DFT results

Mg4GeSe5 (space group I4/m), +0.5% biaxial strain in the (001) plane by DFT-PBEsol (remark: without LO-TO splitting) -> top zone-centre optical mode 227 cm⁻¹
Nb4Ir (space group I4/m) by DFT-r2SCAN (remark: without LO-TO splitting) -> top zone-centre optical mode 264 cm⁻¹
Zr3NiCu2Al3 (space group P-62m) by DFT-PBEsol (remark: without LO-TO splitting) -> top zone-centre optical mode 354 cm⁻¹
La4Ga2O (space group I4/mmm) by DFT-PBEsol (remark: without LO-TO splitting) -> top zone-centre optical mode 375 cm⁻¹
TiTaNb2 (space group Fm-3m) by DFT-PBEsol (remark: without LO-TO splitting) -> top zone-centre optical mode 210 cm⁻¹
PbSb2SnO6 (space group R3) by DFT-PBEsol (remark: without LO-TO splitting) -> top zone-centre optical mode 666 cm⁻¹
L1₂-ordered Pt3Ag, (001) in-plane biaxial strain of +1.6% by DFT-r2SCAN (remark: without LO-TO splitting) -> top zone-centre optical mode 197 cm⁻¹
CaY2SnO6 (space group R3), (10-10) in-plane biaxial strain of +1.5% by MACE-MPA-0 (machine-learned potential) (remark: without LO-TO splitting) -> top zone-centre optical mode 553 cm⁻¹